wurtzite Al0.67Sc0.33N(0001) film sandwiched between Ti-terminated TiC(111) electrodes under short-circuit conditions, 8 cation planes thick, ordered alloy with zigzag chains of the rarer cation, rock-salt TiC strained to fit the film, abrupt single-domain model; PBEsol with a finer k-mesh on r2SCAN+rVV10 geometries (remark: the same calculation in HSE06 missed its lab check; the electrode is strained by up to 7.1%; a band edge is near the Fermi level in r2SCAN+rVV10, so carriers may spill into the film); n-type SBH (polarization away from the interface) 0.48 eV; electron Schottky barrier height with polarization pointing toward the interface 0.09 eV; hole injection barrier at the electrode from which the polarization points away 2.24 eV; hole SBH at the interface on the head side of the polarization vector 2.63 eV
the reaction CH3OH* + O* → CH3O* + OH* on Ru(10-11); optB88-vdW//rev-vdW-DF2 (remark: not checked against measurements); energy of reaction with all species adsorbed separately -0.34 eV
gaseous SnPhCl3, name: trichloro(phenyl)tin; ωB97X-D3(BJ); zero-point energy 2.594 eV
bare monoclinic WO3(001), ordered monolayer of the carboxylic acid C5H10O2 (R-COOH → RCOO* + H*, R = butyl, H* on a surface anion), 1.84 molecules per nm², 1 per cell; rev-vdW-DF2 (remark: not checked against measurements; protons moved, so the layer isn't quite the equation's product); reaction energy per molecule relative to the uncoated surface and gas-phase molecules (negative = favorable) -1.56 eV; SAM formation energy per area vs the unfunctionalized surface and gas-phase precursor (favorable when negative) -2.9 eV/nm²
Ge (germanium), F(i)–Si(Ge) pair, at the measured lattice, charge -1, atom: F with 1 Si at 1.79 Å, part of the defect; r2SCAN ΔSCF (remark: such values missed their lab check, which had only other elements; one k-point can split like atoms by about 0.3 eV); F 1s core-level binding energy shift relative to interstitial F in charge state -1 1.80 eV; initial-state term of ΔE_B(F 1s) (reference: interstitial F, defect charge -1) 1.43 eV; final-state component of the F 1s CLS (vs. F_i with q = -1) 0.37 eV
Pt (platinum) in Fm-3m, substitutional Ta on the Pt site at the (111) intrinsic stacking fault; PBEsol on r2SCAN geometries (remark: not checked against measurements); ΔE_seg (site adjacent to the fault plane, nearest position, negative = segregation favored) -0.094 eV; minimum segregation energy among sites near the fault, negative if attractive -0.084 eV
ferroelectric t-PbTiO3(001) (P4mm) between (001)-oriented platinum plates with no voltage across them, 9 cation planes thick, ending in PbO, fcc Pt strained to fit the film, abrupt single-domain model, planes counted from the interface that the polarization points away from; r2SCAN+rVV10 (remark: not checked against measurements); local density of states at the Fermi energy in cation plane 7 0.0016 per eV per cation; local density of states at the Fermi energy in cation plane 8 0.010 per eV per cation; local density of states at the Fermi energy in cation plane 9 0.068 per eV per cation
single Pt atom on unsupported 1H-phase WSe2 monolayer with a pore left by removing one W and its full shell of six Se, where it lands; r2SCAN+rVV10 (remark: this method missed its lab check); magnitude of z relative to the sheet midplane 0.01 Å
Heusler AlPd2Zr, r2SCAN structure; DFT (r2SCAN) (remark: the lattice has imaginary phonons at 295 K in one or more functionals); ballistic-limit conductance per cross-sectional area, current crossing the (001) plane 0.606 ×10¹⁵ S/m²; ballistic-limit conductance per cross-sectional area, current crossing the (110) plane 0.672 ×10¹⁵ S/m²; ballistic-limit conductance per cross-sectional area, current crossing the (111) plane 0.723 ×10¹⁵ S/m²
gas-phase dissociative ionization e⁻ + SiF3(Me-amd) → SiF3⁺ + Me-amd + 2 e⁻, Me-amd: N,N'-dimethylacetamidinato; PBE0-D3(BJ)//ωB97X-D3(BJ) (remark: not checked against measurements); thermodynamic energy threshold E_thr at 0 K 13.81 eV
PF3(ads) → PF2(ads) + F(ads) on Si-terminated PtSi(011) (axes b < a < c); rev-vdW-DF2 (remark: not checked against measurements); energy of reaction with all species adsorbed separately -1.29 eV
one iridium atom on an unsupported 1H-MoTe2 monolayer with a pair of tellurium vacancies stacked directly above one another in the two faces; r2SCAN+rVV10 (remark: not checked against measurements; leaving the opening costs more); permeation barrier across the sheet, referenced to the landing site 0.19 eV
amorphous InGaZnO4, O atom (bonded to 3 In and 1 Zn; 3.68 Å from the defect) at interstitial H (charge -1; as H on metal; nearest metals In at 1.9 Å, In at 2.2 Å, Ga at 2.6 Å, Ga at 2.6 Å and Zn at 2.8 Å); HSE06 on r2SCAN geometries (remark: such values missed their lab check; a learned potential made the glass; usually not the lowest form at this charge); oxygen-17 quadrupolar coupling C_Q 3.21 MHz
bond-breaking step MoO2Cl2* → MoO2Cl* + Cl* on hydrogen-precovered molybdenum (321), 10.8 H nm⁻², 1.11 nm² cell; harmonic transition-state theory on optB88-vdW//rev-vdW-DF2 (remark: the same calculation in rev-vdW-DF2 missed its lab check on clean surfaces' barriers; a pose with a barely broken bond is lower; an adsorbed state may be short-lived; it may split as it lands; the layer rearranges into a higher form than its reference, and a lower one may exist; may be too fast, as any rise to the separated fragments isn't counted); log10(k_f/s⁻¹) at 200 °C 13.0; log10(k_f/s⁻¹) at 300 °C 13.0; log10(k_f/s⁻¹) at 400 °C 13.0
amorphous Ga-Zn-O with Ga:Zn = 1:5, O atom (bonded to 4 Zn; 3.51 Å from the defect) at interstitial H (charge -1; as a hydroxyl; nearest metals Zn at 2.4 Å, Zn at 2.4 Å, Zn at 2.4 Å, Ga at 2.9 Å and Zn at 2.9 Å); DFT (r2SCAN) (remark: such values missed their lab check; a learned potential made the glass; metals trap two of the electrons, and in HSE06 such forms are almost never as stable as charge +1); oxygen-17 quadrupolar coupling C_Q -0.84 MHz; quadrupole asymmetry parameter η 0.13
Al (aluminium) in Fm-3m, Al-site Mo impurity at the edge dislocation (b = 1/2⟨110⟩), Burgers vector 1/2⟨110⟩, line along ⟨112⟩, glide plane (111), one defect per 9.8 Å of line; RPBE on PBEsol geometries (remark: the same calculation in r2SCAN missed its lab check; only the best place tried, as it's hardly bound or is repelled); binding energy to the dislocation (positive = attractive) -0.03 eV
gaseous CoHF2, name: difluorohydridocobalt; ωB97X-D3(BJ); zero-point energy 0.278 eV
hydroxylated (101) face of α-cristobalite SiO2 with 4.9 OH nm⁻² present as single silanols, band of the bend of OH bonded to Mo and Si (one mode per cell) at the reacting site after the step Mo(CO)6 → Mo(CO)5* + CO, 1.6 nm² cell; DFT (PBEsol) (remark: such values missed their lab check in r2SCAN+rVV10; the product may have lower forms); harmonic frequency ω 1139 cm⁻¹
interstitial H near the a-Al2O3/a-In3GaZn2O8 interface, 3.2 Å into the amorphous Al2O3 from interface 1, bonded to 1 O at charge +1, bonded to 3 Al at charge -1; TASK (remark: one site in one model; one charge is only metastable; the same calculation in HSE06 missed its lab check); thermodynamic transition level ε(+1/0) relative to the valence band maximum of amorphous In3GaZn2O8 4.66 eV; thermodynamic transition level ε(+1/-1) relative to the valence band maximum of amorphous In3GaZn2O8 3.00 eV
In3AlAs4 (indium aluminum arsenide) in P-43m, point defect P(In), an ordered alloy, with the pure elements as reservoirs; hybrid DFT (HSE06) (remark: not checked against measurements); E_form (E_F at midgap) 2.07 eV; equilibrium charge state for a mid-gap Fermi level 2 e; formation energy E_f of the defect with charge +2 for a Fermi level at the top of the valence band 1.04 eV; formation energy E_f of the defect with charge +1 for a Fermi level at the top of the valence band 1.74 eV; formation energy E_f of the defect with charge 0 for a Fermi level at the top of the valence band 2.69 eV
gas-phase reaction Si(CH3)3(OCH3) + HOSiH2OSiH2OH → Si(CH3)3(OSiH2OSiH2OH) + CH3OH, path: proton relay through the neighboring OH; second reactant: a molecular model of a pair of neighbouring silanols; surface modeled: silica; transition-state theory with Eckart tunneling on ωB97M-V//ωB97X-D3(BJ) (remark: not checked against measurements; the direct proton transfer may be lower); log₁₀ reaction probability per collision (100 °C, high-pressure limit) -24.3; log₁₀ reaction probability per collision (200 °C, high-pressure limit) -21.0; log₁₀ reaction probability per collision (300 °C, high-pressure limit) -18.8; log₁₀ reaction probability per collision (400 °C, high-pressure limit) -17.3
InP (F-43m) at a substitutional Si doping level of 6.1×10²⁰ cm⁻³ (P-site dopant fraction x = 3.12%), periodic array of neutral dopants, at the undoped r2SCAN+rVV10 lattice, no spin-orbit coupling; TASK on r2SCAN geometries (remark: not checked against measurements); doped-to-undoped band velocity ratio at the Fermi surface, corrected for supercell band folding 1; fraction of spectral weight remaining in the unfolded band at the Fermi surface (FS) 78 %; Si character of the band at the Fermi surface 7.6 %; host band weight on the substitution site before doping (at the Fermi surface) 2.3 %
the reaction 7/2 [Al(N(CH3)2)3]2(g) + 3 [CuCl]3(g) → Cu9Al4(s) + 3 AlCl3(g) + 21 CH3NCH2(g) + 21/2 H2(g); optB88-vdW//rev-vdW-DF2 (remark: this method missed its lab check, putting depositions too far uphill); electronic energy of reaction 24.66 eV; reaction free energy ΔG(T = 200 °C, p_i = 1 bar for each gas) 0.07 eV; reaction free energy ΔG(T = 300 °C, p_i = 1 bar for each gas) -4.23 eV; reaction free energy ΔG(T = 400 °C, p_i = 1 bar for each gas) -8.55 eV
the reaction Cu(dmap)2* → Cu(CH3N(CH3)CH2C(CH3)O)(dmap)* + H* on Al-terminated θ-CuAl2(001) precovered with 21.9 Cu per nm², 1.83 nm² cell, dmap: 1-dimethylamino-2-propoxide; rev-vdW-DF2 (remark: this method missed its lab check on clean surfaces' barriers; the layer has a lower arrangement that the search missed; the barrier may be far too high, as the path may not begin at the reactant's lowest pose; the surface itself rearranges; the layer rearranges into a lower form than its reference; the layer is metastable; it binds differently on the clean surface); change in apparent activation energy relative to the clean surface, both measured from the gas phase 0.49 eV